DFT results

Q: What does DFT-r2SCAN give for Pt3Sb2 in Ibam (r2SCAN structure, axes c < a < b)?
A: The specific Sharvin conductance, (111) plane is 0.321 ×10¹⁵ S/m².

Q: What does optB88-vdW//rev-vdW-DF2 give for atomic Cl adsorbed on Ru(0001) precovered with 7.9 Cl per nm² (1.02 nm² cell) (remark: the same calculation in rev-vdW-DF2 missed its lab check on clean surfaces)?
A: The E_ads (negative if bound) is -2.60 eV and the coverage-induced change in adsorption energy from the clean surface (positive if weaker) is 1.33 eV.

Task: estimate the ωB97X-D3(BJ) result for gaseous AlH2Br⁺ (doublet, cation of: bromodihydridoaluminium).
Answer: Hirshfeld charge q(Al) 0.79 e, minimum Hirshfeld charge on a single H atom -0.04 e, most positive Hirshfeld charge on a single H atom 0.03 e, Hirshfeld charge q(Br) 0.22 e, unpaired spin population on aluminum from Hirshfeld analysis 0.14 and lowest Hirshfeld spin population among the hydrogen atoms 0.02

Task: estimate the ωB97X-D3(BJ) result for gaseous GaH(OMe)2⁺ (doublet, rearranged, cation of: hydridodimethoxogallium).
Answer: zero-point energy EZP 2.436 eV